According to r²SCAN, with independent particles, antiperovskite Y3SnC has a film extinction coefficient at 193 nm of 1.55, a n_film(193 nm) of 1.06 and an absorber thickness for OD = 3 at λ = 193 nm of 72 nm. At the r²SCAN, with independent particles level, TbPtIn (No. 189) shows a film extinction coefficient at 193 nm of 1.83 and a n_film(193 nm) of 1.27. According to r²SCAN, with independent particles, Ti3Mo3B4 (Amm2) has a film extinction coefficient at 193 nm of 2.39, a n_film(193 nm) of 1.82 and an absorber thickness for OD = 3 at λ = 193 nm of 44 nm. At the r²SCAN, with independent particles level, Ho2Pt2Cd3 (Cmmm) shows a film extinction coefficient at 193 nm of 1.67, a n_film(193 nm) of 0.96 and an absorber thickness for OD = 3 at λ = 193 nm of 68 nm.